Q: What does rVV10 give for ordered InSe0.75S0.25 [R3m] (+2% biaxial strain parallel to (0001))?
A: The strain energy per atom is 5.065 meV atom⁻¹ and the half-trace of the in-plane stress tensor (compression negative) is 1.327 GPa.

Task: estimate the DFT-HSE06 result for Al3Zn2Sn [P4/mmm].
Answer: E_f 0.14 eV/atom

Q: What does DFT-HSE06 give for Rb2NaIrCl6 [I4/m] (remark: without LO-TO splitting)?
A: The ω_max(Γ) is 336 cm⁻¹.

Task: estimate the DFT-PBEsol result for BiNb3Ta2 [Amm2].
Answer: V/N 18.6 Å^3/atom

Q: What does SCC-DFTB (tight binding) give for 2H-Ag (+6.75% shear deformation between [0001] and [11-20])?
A: The lowest optical phonon frequency at Γ (imaginary shown as negative) is 36.58 cm⁻¹.

Q: What does DFT-HSE06 give for Y2NiGeO6 [R-3]?
A: The V/N is 10.9 Å^3/atom.

Task: estimate the rVV10 result for Ge2SSe3 [Pm].
Answer: E_f -0.12 eV/atom

Task: estimate the DFT-PBEsol result for Ag2MgGeTe4 [I-4].
Answer: calculated smallest valence-to-conduction band gap at the same k-point 0.214 eV

Task: estimate the DFT-HSE06 result for BiLi4K2Sb [Pmm2] (-1.5% uniaxial deformation along [001]) (remark: without LO-TO splitting).
Answer: ω_max(Γ) 393 cm⁻¹

Q: What does PET-OMat-S (machine-learned potential) give for Zn3V2 [P-1]?
A: The V/N is 14.2 Å^3/atom.

Task: estimate the evGW0@r2SCAN result for ZnSrOTe [P63mc].
Answer: calculated VBM–CBM gap 3.36 eV

Task: estimate the DFT-HSE06 result for Heusler InCu2Sc [Fm-3m].
Answer: lowest optical phonon frequency at Γ (imaginary shown as negative) 119.0 cm⁻¹